## ordered Pb$_3$WO$_5$Br$_{1.5}$Cl$_{0.5}$ in Amm2, uniaxial strain ∥ [001]: +1%
PET-OMat-S (machine-learned potential) results
E$_{strain}$: 0.186 meV/atom
uniaxial stress σ (positive in tension): 0.297 GPa

## kotoite-type Mg$_3$B$_2$O$_6$, -0.75% equibiaxial strain in (010)
PET-MAD-S 1.6 (machine-learned potential) results
E$_{strain}$: 1.086 meV/atom
⟨σ$_∥$⟩ (tension positive): -2.520 GPa

## FeSi-type RuSi in P213, -2.25% biaxial strain in the (001) plane, other dimensions held
MACE-MPA-0 (machine-learned potential) results
E$_{strain}$: 21.79 meV/atom
⟨σ$_∥$⟩ (tension positive): -13.00 GPa

## NiAs-type MoN, uniaxial strain ∥ [0001]: +2.25%
SevenNet-l3i5 (machine-learned potential) results
E$_{strain}$: 8.629 meV/atom
uniaxial stress σ (positive in tension): 12.23 GPa

## wurtzite Si$_{0.5}$Ge$_{0.5}$ in P6$_3$mc, +2% axial strain along [1$\bar{1}$00] at fixed cross-section
Tersoff (force field) results
E$_{strain}$: 4.339 meV/atom
uniaxial stress σ (positive in tension): 3.241 GPa

## PtNiGeSi in P2$_1$, uniaxial strain ∥ [100]: -0.75%
PET-OMat-S (machine-learned potential) results
E$_{strain}$: 0.247 meV/atom
uniaxial stress σ (positive in tension): -0.719 GPa

## ZrTiV4Si12 in P2, +1.5% shear strain between [100] and [010]
MACE-MPA-0 (machine-learned potential) results
E$_{strain}$: 1.118 meV/atom
τ$_{shear}$: 1.770 GPa

## ordered Hg$_{0.5}$Zn$_{0.5}$Se in P3m1, uniaxial strain ∥ [1$\bar{1}$00]: -2.4%
PET-OMat-S (machine-learned potential) results
E$_{strain}$: 2.382 meV/atom
uniaxial stress σ (positive in tension): -1.151 GPa

## SnGe$_2$Se$_3$ in Cm, biaxially strained by +1.6% in the (001) plane, cell otherwise fixed
DFT (PBE) results
E$_{strain}$: 3.236 meV/atom
⟨σ$_∥$⟩ (tension positive): 1.307 GPa

## Mg3Se2Te in P3m1, -0.75% biaxial strain in the (0001) plane
WC results
E$_{strain}$: 0.710 meV/atom
⟨σ$_∥$⟩ (tension positive): -0.533 GPa

## ordered W$_{0.5}$Mo$_{0.5}$Se$_2$ in P$\bar{6}$m2, -0.8% equibiaxial strain in (0001)
rev-vdW-DF2 results
E$_{strain}$: 1.932 meV/atom
⟨σ$_∥$⟩ (tension positive): -1.800 GPa

## ordered CdS$_{0.5}$Se$_{0.5}$ in P4/mmm, -1% equibiaxial strain in (001)
DFT (PBEsol) results
E$_{strain}$: 2.348 meV/atom
⟨σ$_∥$⟩ (tension positive): -1.597 GPa

## La$_2$SSe$_2$ in P$\bar{6}$m2, -1% equibiaxial strain in (10$\bar{1}$0)
r2SCAN meta-GGA results
E$_{strain}$: 1.504 meV/atom
⟨σ$_∥$⟩ (tension positive): -0.699 GPa

## GeSi$_2$O$_6$ in C2, uniaxial strain ∥ [001]: -1%
PET-OMat-S (machine-learned potential) results
E$_{strain}$: 0.365 meV/atom
uniaxial stress σ (positive in tension): -0.859 GPa

## CoPd in R$\bar{3}$m, uniaxial strain ∥ [0001]: +2%
MEAM (force field) results
E$_{strain}$: 5.222 meV/atom
uniaxial stress σ (positive in tension): 6.406 GPa

## ScInSi$_2$O$_7$ in C2, -1% equibiaxial strain in (001)
DFT (PBEsol) results
E$_{strain}$: 1.794 meV/atom
⟨σ$_∥$⟩ (tension positive): -2.227 GPa

## orthorhombic BaI$_2$ in Pnma, +3% equibiaxial strain in (001)
DFT (PBE) results
E$_{strain}$: 6.305 meV/atom
⟨σ$_∥$⟩ (tension positive): 0.741 GPa

## BiVBr$_6$, atomically thin sheet, +1% uniaxial strain along the shortest lattice vector
SevenNet-l3i5 (machine-learned potential) results
E$_{strain}$: 0.166 meV/atom
uniaxial membrane stress (negative in compression): 0.100 N/m

## WMoS4, sheet, +4% biaxial strain in its plane
PET-OMat-S (machine-learned potential) results
E$_{strain}$: 43.55 meV/atom
mean in-plane 2D stress (positive = tensile): 5.661 N/m

## Co$_2$PdNi$_2$ in R$\bar{3}$m, +1% equibiaxial strain in (0001)
EAM (force field) results
E$_{strain}$: 2.209 meV/atom
⟨σ$_∥$⟩ (tension positive): 2.895 GPa

## GeSb$_2$SeTe$_3$ in R3m, uniaxial strain ∥ [11$\bar{2}$0]: -2.25%
optB88-vdW results
E$_{strain}$: 2.636 meV/atom
uniaxial stress σ (positive in tension): -1.202 GPa

## ordered Al$_{0.75}$In$_{0.25}$ in I4/mmm, -2% equibiaxial strain in (001)
RPBE results
remark: doubtful: the k-mesh, or the interpolation on it, may be too coarse
E$_{strain}$: 2.169 meV/atom
⟨σ$_∥$⟩ (tension positive): -0.379 GPa

## CuTaS$_3$ in Pnma, +1.5% equibiaxial strain in (001)
DFT (PBEsol) results
E$_{strain}$: 2.971 meV/atom
⟨σ$_∥$⟩ (tension positive): 1.739 GPa

## Sr$_3$SnTi$_2$O$_9$ in Cmmm, biaxially strained by +2.4% in the (001) plane, cell otherwise fixed
MACE-MPA-0 (machine-learned potential) results
E$_{strain}$: 16.44 meV/atom
⟨σ$_∥$⟩ (tension positive): 7.998 GPa